Simulation summary

crystal	case	theory	remark	adsorption energy relative to that on the clean surface (positive = destabilized) [eV]
MoF5 adsorbed on Mo(110) precovered with 10.7 CO per nm²	1.12 nm² cell	r²SCAN+rVV10//rev-vdW-DF2	the same calculation in rev-vdW-DF2 missed its lab check on clean surfaces; an adsorbed state may be short-lived; it may split as it lands; it binds differently on the clean surface	2.72
Al(CH3)2Cl adsorbed on Al-terminated Al3Ti(110) precovered with 3.6 N(CH3)2 per nm²	1.4 nm² cell	rev-vdW-DF2	this method missed its lab check on clean surfaces; an adsorbed state may be short-lived; an adsorbate has partly split; it binds differently on the clean surface	0.50
BH₃(ads) on Rh(211) with an initial acetylacetonate coverage of 1.7 per nm²	1.78 nm² cell, acac: acetylacetonate	rev-vdW-DF2	this method missed its lab check on clean surfaces; the clean surface's cell may differ in width	0.03
MoO₂Cl₂ adsorbed on silicon-terminated Mo₃Si(110) after deposition of 17.7 at./nm² of silicon	A = 1.35 nm²	RPBE//rev-vdW-DF2	the same calculation in rev-vdW-DF2 missed its lab check on clean surfaces; the surface itself rearranges; the layer rearranges into a higher form than its reference, and a lower one may exist; an adsorbed state may be short-lived; it may split as it lands; the search may have missed a lower arrangement of the layer	-0.07
Co(iPr-dad)2 adsorbed on Co/Si-terminated CoSi(100) precovered with 10.2 H per nm²	1.56 nm² cell, iPr-dad: 1,4-diisopropyl-1,4-diazabutadiene	RPBE//rev-vdW-DF2	the same calculation in rev-vdW-DF2 missed its lab check on clean surfaces; it binds differently on the clean surface	-0.42
Zn(C₂H₅)₂ adsorbed at Ir(111) with 2.5 nm⁻² of pre-adsorbed Me-amd	1.61 nm² cell, Me-amd: N,N'-dimethylacetamidinate	optB88-vdW//rev-vdW-DF2	the same calculation in rev-vdW-DF2 missed its lab check on clean surfaces; an adsorbed state may be short-lived; it may split as it lands; the clean surface's cell may differ in width	0.51
atomic Cl adsorbed on Si-terminated CoSi2(111) precovered with 4.0 (Cp) per nm²	A = 1.49 nm²	rev-vdW-DF2	this method missed its lab check on clean surfaces; the surface itself rearranges; the layer rearranges into a lower form than its reference; the clean surface's cell may differ in width	-0.15
CH₃ on NiAl(110) (Al/Ni termination) precovered by N,N′-diisopropylacetamidinate at 1.2 per nm²	1.64 nm² cell, iPr-amd: N,N'-diisopropylacetamidinate	rev-vdW-DF2	this method missed its lab check on clean surfaces; the clean surface's cell may differ in width	0.09
NH₃(ads) on Ru(0001) (1.9 CH3C5H4/nm² preadsorbed)	A = 1.59 nm²	r²SCAN+rVV10//rev-vdW-DF2	the same calculation in rev-vdW-DF2 missed its lab check on clean surfaces; the clean surface's cell may differ in width	0.38
adsorbed SiH₂Cl₂ on the silicon-terminated (111) surface of C54-phase TiSi₂ already bearing 15.4 fluorine adatoms per square nanometer	A = 1.36 nm²	r²SCAN+rVV10//rev-vdW-DF2	the same calculation in rev-vdW-DF2 missed its lab check on clean surfaces; the surface itself rearranges; the layer rearranges into a lower form than its reference; an adsorbed state may be short-lived; may include a further rebuilding of the surface; it binds differently on the clean surface	0.08
adsorbed SiH₂CH₃ on iPr-dad-precovered (0.6 nm⁻²) Ni/Si-terminated NiSi(111)	1.54 nm² cell, iPr-dad: 1,4-diisopropyl-1,4-diazabutadiene	r²SCAN+rVV10//rev-vdW-DF2	the same calculation in rev-vdW-DF2 missed its lab check on clean surfaces; the clean surface's cell may differ in width	-0.02
adsorbed IrCl(CO)₃ on IrAl(110) (mixed Al/Ir termination, Al precoverage 3.9 nm⁻²)	A = 1.02 nm²	rev-vdW-DF2	this method missed its lab check on clean surfaces; an adsorbed state may be short-lived; it may split as it lands; the clean surface was searched harder than the layer	0.14
SiCl₄ on the Si-terminated PtSi(011) surface (axes b < a < c) with a precoverage of 17.7 Pt per nm²	A = 1.58 nm²	optB88-vdW//rev-vdW-DF2	the same calculation in rev-vdW-DF2 missed its lab check on clean surfaces; it binds differently on the clean surface	-0.23
CH3 adsorbed on Al-terminated θ-CuAl2(001) precovered with 2.2 Me-amd per nm²	1.83 nm² cell, Me-amd: N,N'-dimethylacetamidinate	rev-vdW-DF2	this method missed its lab check on clean surfaces; the layer has a lower arrangement that the search missed; the clean surface's cell may differ in width	-0.08
MoCl₅ adsorbate on a tetragonal MoSi₂(112) slab with Si termination and a pre-existing Cl adlayer of 4.8 atoms nm⁻²	A = 1.24 nm²	r²SCAN+rVV10//rev-vdW-DF2	the same calculation in rev-vdW-DF2 missed its lab check on clean surfaces; the surface itself rearranges; the layer rearranges into a higher form than its reference, and a lower one may exist; it may split as it lands; an adsorbed state may be short-lived	2.15
SiH3CH3 adsorbed on Ru/Si-terminated CsCl-type RuSi(110) precovered with 14.4 Si per nm²	0.97 nm² cell	r²SCAN+rVV10//rev-vdW-DF2	the same calculation in rev-vdW-DF2 missed its lab check on clean surfaces; it may split as it lands; it binds differently on the clean surface	1.56